Computed values

Compound; Space group; Method; Volume [A^3/atom]
HfTiRu; Cmcm, No. 63; MACE-MPA-0 (machine-learned potential); 16.9
Ca2RuH6; Fm-3m, No. 225; WC; 10.1
SrAu3Ga2; P6/mmm; r2SCAN; 20.6
Mg2PtAg2Pd; Pm; PBEsol; 16.1
Sr8RhAu2; C2/m; BEEF-vdW; 42.8
WMo2O6; P42/mnm; PET-MAD-S 1.6 (machine-learned potential); 11.0
BiSbOS2; Cmc21; PBEsol; 21.0
Co2Ni3PtCu8; C2; MACE-MPA-0 (machine-learned potential); 11.9